With PBEsol, we obtain for the (110) facet of monoclinic MnFe2Ni3 in C2/m, no. 12 (9.3 Å thick) (remark: doubtful: the cells may be in different spin or electronic states, so their differences needn't come from the stated change) a specific surface energy of 2.9 J/m².
With OFR2, we obtain for the (100) surface of Sr2In2Al in C2/m (10.4 Å film) (remark: doubtful: it includes the strain energy of another functional's geometry) a specific surface energy of 0.9 J/m².
With PBEsol, we obtain for the (0001) facet of hexagonal MoRu2 in P63/mmc, no. 194 (19.6 Å thick) a specific surface energy of 2.4 J/m².
Calculations on the (010) facet of monoclinic Y6BSe3S2 in C2/m, no. 12 (17.6 Å thick) with HSE06 (remark: doubtful: it includes the strain energy of another functional's geometry) yield a specific surface energy of 0.9 J/m².
Calculations on the (100) facet of monoclinic Ba2OHI in C2/m, no. 12 (12.2 Å thick) with r²SCAN+D3(BJ)-ATM yield a specific surface energy of 0.4 J/m².
Calculations on the (0001) surface of Ta2W in P-3m1 (8.5 Å film) with PET-OMat-S (machine-learned potential) yield a specific surface energy of 2.7 J/m².
Calculations on the (010) facet of orthorhombic TlI3 in Pnma, no. 62 (12.4 Å thick) with r2SCAN yield a specific surface energy of 0.1 J/m².
With PBEsol, we obtain for the (110) facet of tetragonal Ta5Mo4 in I4/mmm, no. 139 (13.6 Å thick) a specific surface energy of 2.9 J/m².